Computed values

According to r2SCAN, IrP4 (#14) has an Ir 5d partial density of states at the Fermi level per eV per Ir atom of 0.18 and a P 3p partial density of states at the Fermi level per eV per P atom of 0.083.
At the r2SCAN+rVV10 level, In2SnSe5 (#1) shows a stiffness matrix element C45 of 0.2 GPa, a stiffness matrix element C46 of 0.3 GPa and a stiffness matrix element C56 of -6.6 GPa.
At the r2SCAN+rVV10 level, Fr2NaI (#123) shows a 5p orbital population per I atom (occupied states) of 5.7 and a centroid of the occupied I 5p PDOS (E_F = 0) of -4.50 eV.
According to r2SCAN, Nb2V3P2 (#12) has a reflectivity (450 nm) of 52 %, a reflectivity (550 nm) of 53 %, a reflectivity (633 nm) of 57 % and a reflectivity (650 nm) of 58 %.
According to r2SCAN+U+rVV10, RbMn2Cl5 (#63) has a conduction-band effective mass of 7.70 m_0.
At the r2SCAN level, CaYbH2Cl2 (#99) shows an E_above_hull of 4 meV atom⁻¹, an E_coh per atom of 3.62 eV/atom, a density of 4.82 g/cm^3 and an E_form (SOC) of -1.706 eV/atom.
At the r2SCAN level, Nb2VRu5 (Pbam) shows a volume-normalised absorption cross-section of a small spherical particle in water over 400–700 nm of 5.9 μm²/μm³ and a volume-normalised absorption cross-section of a small spherical particle in water over 700–1350 nm of 2.9 μm²/μm³.
According to r2SCAN, Zr2AsPS2 (#44) has a volume-normalised absorption cross-section of a small spherical particle in water over 400–700 nm of 7.6 μm²/μm³ and a volume-normalised absorption cross-section of a small spherical particle in water over 700–1350 nm of 5.1 μm²/μm³.
At the r2SCAN level, Mo5FeRh6 (Immm) shows a magnetization M of 0.00 μB/atom.
At the r2SCAN+rVV10 level, CsKGeS3 (#12) shows a 4p orbital population per Ge atom (occupied states) of 2.2, a 3p orbital population per S atom (occupied states) of 4.9 and an occupied S 3p band center relative to the valence band maximum of -1.40 eV.
According to r2SCAN, Mg8Pd2Zn (C2/m) has a 4d orbital population per Pd atom (occupied states) of 9.7, a centroid of the occupied Pd 4d PDOS (E_F = 0) of -3.31 eV, a 3d orbital population per Zn atom (occupied states) of 10 and a centroid of the occupied Zn 3d PDOS (E_F = 0) of -7.46 eV.
At the r2SCAN+rVV10 level, Na2CePaTe4 (#10) shows a calculated full band gap of the gapped spin channel of 1.85 eV.
At the r2SCAN level, ATO-type AlPO4 shows an enthalpy of formation of -2.85 eV/atom. In experiments on AlPO4 (phase not stated), the formation enthalpy is -1733.8 kJ/mol (single crystal, 298 K).
According to r2SCAN+U, La2NiRuO6 (#14) has a hole effective density of states (Nv) at 300 K of 1.2e+20 cm⁻³, an energy separation to the next valence band of the same spin of 0.13 eV and an energy spacing ΔE between the α- and β-spin valence-band tops of 0.52 eV.
At the r2SCAN level, NbPd5As (#123) shows a 4d orbital population per Nb atom (occupied states) of 3.9, a centroid of the occupied Nb 4d PDOS (E_F = 0) of -3.43 eV, a 4d orbital population per Pd atom (occupied states) of 9.2, a centroid of the occupied Pd 4d PDOS (E_F = 0) of -3.87 eV, a 4s orbital population per As atom (occupied states) of 1.6 and a centroid of the occupied As 4s PDOS (E_F = 0) of -12.18 eV.
According to r2SCAN+rVV10, Y7PBr12 (#148) has an enthalpy of formation of -1.96 eV/atom.
At the r2SCAN level, Ti3Pd2Al2 (R-3m) shows a bulk modulus B of 131 GPa.
At the r2SCAN level, CaFeNiP2 (I-4m2) shows a bulk modulus B of 68 GPa.
At the r2SCAN+rVV10 level, Ba3SnO (#74) shows a 5p orbital population per Ba atom (occupied states) of 5.9, a centroid of the occupied Ba 5p PDOS (E_F = 0) of -14.14 eV, a 5s orbital population per Sn atom (occupied states) of 1.7, a centroid of the occupied Sn 5s PDOS (E_F = 0) of -6.45 eV, a 5p orbital population per Sn atom (occupied states) of 4.3 and a centroid of the occupied Sn 5p PDOS (E_F = 0) of -1.12 eV.
According to r2SCAN, Nd3Pt2 (R-3) has an unscreened intraband plasma energy of 2.07 eV, a lowest unscreened intraband plasma energy over electric-field directions of 2.01 eV, a lowest-energy plasmon of 11.61 eV, a quasi-static Q_LSPR (−ε_1/ε_2) at 633 nm of 0.35, a solar absorptance α_s (opaque) of 41 % and a daylight transmittance of a 10 nm film of 31 %.
At the r2SCAN+rVV10 level, Li3Pb2NpSe6 (#12) shows an absolute value of the spin moment μ_S at the Np site (SOC included) of 2.84 μB.
According to r2SCAN, Ag3In2Sn2 (#12) has a L* of 88, a redness (a*) of 1, a colour coordinate b* of 2 and a metric chroma C*_ab of 2.
At the r2SCAN+rVV10 level, In2Te2S (I41md) shows an electron DOS effective mass of 0.29 m_0, an electron effective density of states (Nc) at 300 K of 3.9e+18 cm⁻³, an energy separation to the next conduction band of 0.15 eV, a hole effective mass of 0.44 m_0, a hole DOS mass m_dh of 1.7 m_0 and a hole effective density of states (Nv) at 300 K of 5.4e+19 cm⁻³.
At the r2SCAN+U level, K2FeNpO6 (#225) shows a zz component of the O electric-field-gradient tensor in its principal axis system of 6.11 ×10²¹ V/m², an EFG asymmetry parameter η at the O site of 0.00, an absolute value of eQV_zz/h at the oxygen nucleus of 3.78 MHz and a highest nuclear quadrupole resonance frequency of oxygen of 1.13 MHz.
At the r2SCAN level, SrNiIrSi2 (#119) shows a (ρλ)_max (worst transport axis) of 17.9 ×10⁻¹⁶ Ω m².
At the HSE06 level, C10H12Br10S8 (P-1) shows a calculated E_g of 2.04 eV.
At the r2SCAN level, Y3CrS6 (Pnnm) shows a m_h* along b of 0.43 m_0, a hole eff. mass (c direction) of 0.84 m_0 and an a-axis hole effective mass of 3.0 m_0.
At the r2SCAN level, Ca5Ga2As6 (#55) shows a ΔE(VB1–VB2) of 0.00 eV.
At the r2SCAN level, Y2Ru3IrGe4 (#115) shows a L* of 73, a redness (a*) of -5, a colour coordinate b* of 6 and a metric chroma C*_ab of 8.
At the r2SCAN level, AmAgZnP2 (#156) shows a L* of 65, a redness (a*) of -4, a colour coordinate b* of -2 and a metric chroma C*_ab of 4.
At the r2SCAN level, Ti4MnIr (#123) shows a calculated E_g of 0.00 eV.
At the r2SCAN level, Y3AuAl3 (#12) shows a magnetization M of 0.07 μB/atom.